film of hcp Tl(10-11) on hexagonal CdS(10-10) by r2SCAN+rVV10 with HSE06 band edges (remark: this method failed a lab check: a barrier's change between two metals on one substrate) → electron Schottky barrier 0.376 eV, hole Schottky barrier 1.82 eV
orthorhombic ZnGeN2(010)/kesterite Cu2ZnSnS4(001) heterojunction, coincidence cell 3 by r2SCAN+rVV10 with HSE06 band edges → valence band offset of ZnGeN2 with respect to Cu2ZnSnS4 -0.998 eV, conduction band offset of ZnGeN2 with respect to Cu2ZnSnS4 0.937 eV
Y2MgNi16 (R3m), (0001) surface by r2SCAN → surface energy 2.01 J/m2
fcc Al(111)/rhombohedral InGaZnO4(11-20) stack by r2SCAN+rVV10 (remark: this method failed a lab check: work of separation) → work of separation per unit area 1.71 J/m2
Fm-3m Pb(111) on I41/amd Mg2NF(001) by r2SCAN+rVV10 → minimum interfacial distance 2.64 Å, potential step due to the interface dipole 1.23 eV
C2/m TaAs2(20-1) on F-43m CdS(110) by r2SCAN+rVV10 with HSE06 band edges (remark: this method failed a lab check: a barrier's change between two metals on one substrate) → electron Schottky barrier 0.235 eV, hole Schottky barrier 1.87 eV
cubic CeO2(111)/trigonal MgBr2(0001) stack by r2SCAN+rVV10 → work of separation per unit area 0.337 J/m2, minimum interfacial distance 3.49 Å, potential step due to the interface dipole 0.509 eV
tetragonal RbN3(100)/rhombohedral LaCuO2(01-12) stack by r2SCAN+rVV10 → work of separation per unit area 0.681 J/m2, minimum interfacial distance 2.69 Å, potential step due to the interface dipole -0.361 eV
ZrRuGe (Ima2) by r2SCAN → mean atomic volume 16.5 Å³/atom
Sc3Mg/Al2O3 by r2SCAN (remark: a learned potential made the glass) → workfunction of the detached gate metal 3.18 eV, W_sep (unrelaxed) 3.35 J/m2
P42/mnm MgSb2O6(001) on C2/c BiVO4(11-1) by r2SCAN+rVV10 → work of separation per unit area 1.02 J/m2, minimum interfacial distance 1.99 Å, potential step due to the interface dipole 1.46 eV
antimonene/In2Se3-up bilayer by r2SCAN+rVV10 (remark: unreliable, as it has next to no gap) → interlayer adhesion energy 13.6 meV/Å^2, interlayer spacing 3.52 Å, interface dipole barrier -0.600 eV
B0.9Ba0.1O1.45 on top of GaN by r2SCAN (remark: a learned potential made the glass) → gate insulator density ρ_ins 2.15 g/cm3, optical permittivity of the dielectric 2.12
P63/mmc Mg(0001) on R-3m NiBr2(0001) by r2SCAN+rVV10 (remark: this method failed a lab check: work of separation) → work of separation per unit area 0.311 J/m2
Au(111)/MgO(110) interface by r2SCAN+rVV10 (remark: this method failed a lab check: a work of adhesion's change between two substrates) → interface separation energy 1.28 J/m2, adhesion energy W_ad (capped at twice the metal's surface energy) 1.28 J/m2, Young–Dupré contact angle 87.2 deg; vs lab value: Au on MgO: work of adhesion = 0.67 J/m² ((100) face, solid metal particles, ultrahigh vacuum, HRTEM particle shape)
Cu3Au(111)/LaAlO3(10−10) interface by r2SCAN+rVV10 (remark: this method failed a lab check: a work of adhesion's change between two substrates) → interface separation energy 0.900 J/m2, adhesion energy W_ad (capped at twice the metal's surface energy) 0.899 J/m2, Young–Dupré contact angle 117 deg